DFT results

formula	symmetry	theory	remark	ΔH_mix relative to Co5Cu (Cm) and Ni5Cu (Cm) [meV/atom]
CoNi4Cu	Cm	PBEsol	doubtful: it includes the strain energy of another functional's geometry	-5.816